r²SCAN ΔSCF on r²SCAN+rVV10 geometries run on clean (0001) surface of cobalt, surface Co atom (bonded to 9 Co, and to 2 F of the adsorbate; 0.1 Å above the adsorbate-free surface's top heavy atom) beside the adsorbed product of the step WF5* → WF4* + F* (earlier: WF6 dissociates at its bond to F), coverage 1.19 per nm² (remark: its lab check passed, but had no case like this; the product may have lower forms; about the mean of a spin-split line) finished: E_B(Co 2p3/2) − E_B(substrate Co 2p3/2) = 0.01 eV, Co 2p3/2 initial-state shift vs. the substrate line = -0.15 eV, final-state (screening) contribution to the Co 2p3/2 binding energy shift from the substrate line = 0.16 eV
RPBE ΔSCF on r²SCAN+rVV10 geometries run on clean (110) surface of tungsten, Co atom (bonded to 7 C, and to W of the surface) of intact adsorbed CoCp(CO)2, coverage 0.88 per nm² (remark: not checked against measurements; at best metastable, as a reacted form is lower; less sure for a transition metal in a compound) finished: core-level Co 2p3/2 binding-energy shift (relative to Co bonded to 7 C in gaseous CoCp(CO)2, after adding the adsorbate-free surface's work function) = -2.38 eV
r²SCAN ΔSCF on r²SCAN+rVV10 geometries run on α-cristobalite SiO2(101) with 4.9 Q³ silanols/nm², Co atom (in C2CoNO3; bonded to N and 2 C, and to O of the surface) of the adsorbed product of the step Co(CO)3(NO) → Co(CO)2(NO)* + CO, coverage 0.61 per nm² (remark: not checked against measurements; the product may have lower forms; less sure for a transition metal in a compound) finished: Co 2p3/2 binding energy shift vs. gaseous Co(CO)3(NO) (reference Co bonded to N and 3 C) = -1.39 eV, initial-state contribution to the Co 2p3/2 core-level shift relative to Co bonded to N and 3 C in gaseous Co(CO)3(NO) = -0.96 eV, ΔE_FS(Co 2p3/2) relative to Co bonded to N and 3 C in gaseous Co(CO)3(NO) = -0.43 eV
RPBE ΔSCF on r²SCAN+rVV10 geometries run on clean CoSi2(111) with the surface stacking sequence Si/Co/Si, surface Co atom (bonded to 7 Si, and to I of the adsorbate; 0.5 Å below the adsorbate-free surface's top heavy atom; one of 3 alike) beside reacted SiI4 (split into I2Si (on Co and Si) and 2 × I (on Co and Si)), coverage 0.91 per nm² (remark: its lab check passed, but had no case like this; other products may be lower) finished: E_B(Co 2p3/2) − E_B(substrate Co 2p3/2) = -0.13 eV
HSE06 ΔSCF on r²SCAN+rVV10 geometries run on amorphous InGaZnO4 bearing 6.9 OH groups per square nanometer, Co atom (in a molecule with no bond to the surface; bonded to 7 C) of intact adsorbed CoCp(CO)2, coverage 0.86 per nm² (remark: not checked against measurements; one small patch, and a learned potential made the glass; the surface is metastable, as it has a lower form; less sure for a transition metal in a compound) finished: Co 2p3/2 core-level shift relative to Co bonded to 7 C in gas-phase CpCo(CO)2 = -0.28 eV
PBEsol ΔSCF on r²SCAN+rVV10 geometries run on clean α-Al2O3(0001), Co atom (bonded to 5 C and Co) of intact adsorbed dicobalt hexacarbonyl tert-butylacetylene, coverage 0.73 per nm² (remark: not checked against measurements; a bond of the surface opens; less sure for a transition metal in a compound) finished: core-level Co 2p3/2 binding-energy shift (relative to Co bonded to 5 C and Co in gaseous CCTBA) = -0.08 eV
r²SCAN ΔSCF on r²SCAN+rVV10 geometries run on HfO2(-111) (monoclinic, clean surface), Co atom (in C11H10Co2O5; bonded to 5 C and Co) of the adsorbed product of the step CCTBA → CO* + C11H10Co2O5* (CCTBA dissociates at its Co-C bond), coverage 0.76 per nm² (remark: not checked against measurements; the product may have lower forms; less sure for a transition metal in a compound) finished: core-level Co 2p3/2 binding-energy shift (relative to Co bonded to 5 C and Co in gaseous CCTBA) = -0.68 eV, initial-state part of the Co 2p3/2 shift (relative to Co bonded to 5 C and Co in gaseous CCTBA) = 0.30 eV, final-state (screening) part of the Co 2p3/2 shift (relative to Co bonded to 5 C and Co in gaseous CCTBA) = -0.98 eV